Calculations on tetragonal BaAcFeO4 (space group I4mm) with r2SCAN+U yield a sizes of spin moments (with spin-orbit coupling, Fe) of 3.90 μB.

With DFT (r2SCAN), we obtain for Li2MgPuS4 (space group P2/m) a sizes of spin moments (with spin-orbit coupling, Pu) of 3.77 μB.

With r2SCAN+U, we obtain for monoclinic Ba2Cu2SbO6 (space group C2/m) a sizes of spin moments (with spin-orbit coupling, Cu) of 0.31 μB and a net spin moment (with spin-orbit coupling) of 1.00 μB per formula unit.

Calculations on rhombohedral FrRa2Ni2F9 (space group R3m) with r2SCAN+U yield a sizes of spin moments (with spin-orbit coupling, Ni) of 1.73 μB.

Calculations on tetragonal Hf3Fe2Cu (space group P4/mmm) with DFT (r2SCAN) yield a sizes of spin moments (with spin-orbit coupling, Fe) of 1.41 μB.

Calculations on monoclinic Li2Fe2NpO6 (space group C2/m) with r2SCAN+U yield a sizes of spin moments (with spin-orbit coupling, Fe) of 3.41 μB and a sizes of spin moments (with spin-orbit coupling, Np) of 1.14 μB.

With r2SCAN+rVV10, we obtain for trigonal TlCuOsBr6 (space group P312) a sizes of spin moments (with spin-orbit coupling, Cu) of 0.30 μB, a sizes of spin moments (with spin-orbit coupling, Os) of 0.84 μB and a net spin moment (with spin-orbit coupling) of 1.84 μB per formula unit.

Calculations on GdTlPo2 (space group R-3m) with r2SCAN+rVV10 yield a sizes of spin moments (with spin-orbit coupling, Gd) of 7.02 μB.

With r2SCAN+U, we obtain for triclinic Mg2VWO6 (space group P1) a sizes of spin moments (with spin-orbit coupling, V) of 1.54 μB, a sizes of spin moments (with spin-orbit coupling, W) of 0.42 μB and a net spin moment (with spin-orbit coupling) of 2.97 μB per formula unit.

Calculations on monoclinic Na2AgNpSe4 (space group P2/m) with DFT (r2SCAN) yield a sizes of spin moments (with spin-orbit coupling, Ag) of 0.17 μB, a sizes of spin moments (with spin-orbit coupling, Np) of 2.84 μB, a sizes of spin moments (with spin-orbit coupling, Se) of 0.18 μB and a net spin moment (with spin-orbit coupling) of 1.96 μB per formula unit.

Calculations on rhombohedral EuPdAu4 (space group R3m) with DFT (r2SCAN) yield a sizes of spin moments (with spin-orbit coupling, Eu) of 6.70 μB and a net spin moment (with spin-orbit coupling) of 6.81 μB per formula unit.

With DFT (r2SCAN), we obtain for monoclinic TlCr3Se5 (space group C2/m) a sizes of spin moments (with spin-orbit coupling, Cr) of 2.89 μB and a net spin moment (with spin-orbit coupling) of 3.00 μB per formula unit.

With DFT (r2SCAN), we obtain for rhombohedral Pu2Rh3P (space group R-3m) a sizes of spin moments (with spin-orbit coupling, Pu) of 4.19 μB.

With r2SCAN+rVV10, we obtain for orthorhombic CeAmSe3 (space group Cmcm) a sizes of spin moments (with spin-orbit coupling, Ce) of 0.66 μB, a sizes of spin moments (with spin-orbit coupling, Am) of 5.98 μB and a net spin moment (with spin-orbit coupling) of 6.83 μB per formula unit.

With r2SCAN+U, we obtain for monoclinic FrMnMo2O8 (space group C2/m) a sizes of spin moments (with spin-orbit coupling, Mn) of 3.33 μB.

With DFT (r2SCAN), we obtain for orthorhombic V14CrIr (space group Cmmm) a sizes of spin moments (with spin-orbit coupling, Cr) of 1.04 μB and a net spin moment (with spin-orbit coupling) of 0.68 μB per formula unit.